DFT results

According to TASK, a Si dangling bond (backed by two Si and one Ge) with B in place of the Si near the interface of HfO2/SiO2 on Si0.75Ge0.25(001) strained to Si (Si₀.₇₅Ge₀.₂₅ side, 0.5 Å from interface 1, i.e. the upper (001) face of Si₀.₇₅Ge₀.₂₅ meeting SiO₂) (remark: one site in one model; shallow levels aren't counted) has a preferred charge state in the p-type limit (Fermi level at the Si₀.₇₅Ge₀.₂₅ VBM) of 0.00 e and a stable charge state at the CBM of Si₀.₇₅Ge₀.₂₅ of -1 e.